Simulation summary

## Sn5PbS2Se4 in C2/m
HISS results
remark: doubtful: it includes the strain energy of another functional's geometry
excess enthalpy over a mechanical mixture of Immm Pb3SSe2 and Immm Sn3SSe2: 6.607 meV atom⁻¹